First-principles data

r2SCAN predicts that tetragonal intermetallic Ta₃Ga₂(100) (P4/mbm) (outermost layer half a layer of Ta, subsurface Ga) has an isotropic part of the surface stress tensor (positive for tension) of 1.9 N/m.

PBE0 predicts that B incorporated on the Be sublattice complexed with an interstitial H atom (B(Be)–Hᵢ) in alpha-beryllium oxide has an ε(0/2+) − E_v of 4.90 eV and an ε(2−/0) − E_v of 7.98 eV.

HSE06 gives C incorporated on the B sublattice complexed with a vacancy on the N sublattice (CB–VN) in cubic boron nitride (F4̄3m) (remark: C_B–v_N(-2) can rearrange into a lower defect; the host may rearrange around C_B–v_N(-2); C_B–v_N can rearrange into a lower defect; v_N can rearrange into a lower defect) an association energy (positive if bound) for Fermi energy at the conduction band edge of 3.54 eV.

r²SCAN with HSE06 band edges gives S on In's site in AgInS2 (Pna21) (in the growth that favours it most) (remark: further charges may be stable) a defect formation energy at mid-gap of 2.11 eV.

r²SCAN with HSE06 band edges predicts that antisite F on the O sublattice (FO) in hexagonal F₂₂O₂SrZr₆ (P6₃mc) (Wyckoff 2b, x = 1/3, y = 2/3, z = 0.35, at the chemical potential limit most favourable to the defect) (remark: further charges may be stable; The perfect crystal gains by a distortion that a defect or a carrier set off in another calculation, so it is probably unstable at 0 K, and these numbers are for the undistorted form) has a defect formation energy of the +1 charge state for E_F at the valence band edge of -5.64 eV.

r2SCAN predicts that monoclinic CuLaSTe(010) (P2₁/c) (outermost layer S, subsurface Cu) has an isotropic part of the surface stress tensor (positive for tension) of 0.6 N/m.

r²SCAN+rVV10 with HSE06 band edges predicts that Sb on In's site in InAl4Sb5 (Imm2) has an ε(+/2+) − E_v of 0.27 eV, an E_c − ε(+/2+) of 1.33 eV, an ε(0/+) − E_v of 0.68 eV, an E_c − ε(0/+) of 0.92 eV, an ε(−/0) − E_v of 1.45 eV and an E_c − ε(−/0) of 0.16 eV.

r2SCAN gives tetragonal intermetallic Ru₂Al₃(101) (I4/mmm) (outermost layer Ru, subsurface Al) an isotropic part of the surface stress tensor (positive for tension) of 1.9 N/m.

HSE06 gives a vacancy on the C sublattice (VC) in hexagonal silicon carbide (P6₃mc) (at (0, 0, 0.17), Wyckoff 2a) an ε(+/2+) − E_v of 1.49 eV, an E_c − ε(+/2+) of 1.39 eV, an ε(0/+) − E_v of 1.62 eV, an ε(−/0) − E_v of 2.85 eV and an E_c − ε(−/0) of 0.02 eV.

r²SCAN with HSE06 band edges predicts that Cr incorporated on the Al sublattice (CrAl) in orthorhombic barium aluminum oxide Ba₂Al₂O₅ (Imma) (4e (0, 0.25, 0.07), under optimal growth conditions for forming this defect) (remark: The perfect crystal gains by a distortion that a defect or a carrier set off in another calculation, so it is probably unstable at 0 K, and these numbers are for the undistorted form) has a defect formation energy of the -3 charge state for E_F at the valence band edge of 11.56 eV.

r²SCAN with HSE06 band edges predicts that Si on B's site in K2Zr(BO3)2 (R-3m) (in the growth that favours it most) (remark: further charges may be stable) has a defect formation energy at mid-gap of 1.70 eV.

r²SCAN+rVV10 gives the (103) surface of TeF4 (P212121) (ending in half a plane of F over F (out of TeF3), half a plane of Te2F2, TeF2 (out of TeF3), 2 F, 2 F, half a plane of F and 2 F) an E_surf of 0.26 J m⁻².

r²SCAN+rVV10 predicts that a self-trapped electron in zinc-blende CdSe (F-43m) (remark: no self-trapped carrier was found) has a trapping energy E_trap of 0.00 eV.

r2SCAN predicts that hexagonal europium copper phosphide EuCuP(101̄1) (P6₃/mmc) (outermost layer half a layer of Eu, subsurface Cu) has an atom-projected moment m of the Eu atoms closest to the surface of 6.89 μ_B.

r2SCAN gives a neutral vacancy on the Hf sublattice (VHf) in cubic intermetallic Cu₂HfIn (Fm3̄m) (under hafnium-rich conditions) a formation energy E_f of 1.21 eV.

r²SCAN+U gives delafossite silver ferrite(011̄5) (R3̄m) (outermost layer half a layer of Ag, subsurface O) an atom-projected moment m of the Fe atoms closest to the surface of 3.90 μ_B.